Simulation summary

Ga2PSb (Pmc21) / PBE / heat of formation: -0.24 eV per atom
rocksalt SnSe, neutral Cu interstitial defect, 32-atom cell, from the pure elements / MACE-MPA-0 (machine-learned potential) / formation enthalpy: 0.82 eV
MgSnZn4O6 (Cm) / PBE / average electron effective mass: 0.40 mₑ
2H-MoTe2 (P6_3/mmc), freestanding sheet, 1 layer / r2SCAN+rVV10 / heat of formation: -0.22 eV per atom